Q: What does PBEsol ΔSCF on HSE06 geometries give for a Si atom (bonded to 1 O at 1.69 Å and 3 Si at 2.35 to 2.45 Å; 1.7 Å from the defect's centre; 2.6 Å into the Si from the interface) at a regular Si-Si bond with added S (charge 0; 1.6 Å into the Si from the interface) in a stack of Si(001)–SiO<sub>2</sub> interface model 2 (remark: atoms' shifts narrowly missed their lab check; one small model of the interface; the passivant doesn't stay bonded at the defect; the named bond stays whole, and another breaks; the frozen core made Si's shifts 12% too large in test molecules)?
A: The core-level Si 2p binding-energy shift (relative to the same atom without the defect) is 0.00 eV, the initial-state part of the Si 2p shift (relative to the same atom without the defect) is 0.00 eV and the final-state (screening) part of the Si 2p shift (relative to the same atom without the defect) is 0.00 eV.